- gas-phase abstraction Mo((CH3)3CN)2Cl2 + SiH3 → Mo((CH3)3CN)2Cl + SiH3Cl: ωB97X-D3(BJ) length of the reacting Mo–Cl bond in the first reactant 2.29 Å, MBO(Mo–Cl) for the reacting bond in the first reactant 0.93, first reactant's Hirshfeld charge on molybdenum 0.70 e
- crystalline NiCl2 (space group R-3m), etch reaction NiCl2(s) + 2 NH3(g) → Ni(NH2)2(g) + 2 HCl(g): ωB97M-V//r2SCAN+rVV10 (remark: only r2SCAN+rVV10 has a lab check's verdict; another spin state is close in energy) overall reaction energy per atom removed 4.75 eV
- pre-reactive complex for the protonolysis reaction Ta(CH3)3Cl2 + HI → Ta(CH3)3ClI + HCl in the gas phase, multiplicity = 1: ωB97M-V//ωB97X-D3(BJ) (remark: not checked against measurements) relative enthalpy at 298 K (vs. separated reactants) -8.9 kJ/mol
- polar orthorhombic (Pca21) HfO2 with Ba on 3.12% of the cation sites and W on 3.12% of the cation sites, stress-free, one quasi-random Hf30BaWO64 cell, uniform polarization reversal with the polar and spacer layers swapping roles: r2SCAN+rVV10 (remark: this method missed its lab check; real films switch at far lower fields) intrinsic switching field from the maximum slope of the energy path, forward 10.2 MV/cm, E_c,int from the path's maximum slope, backward direction 11.8 MV/cm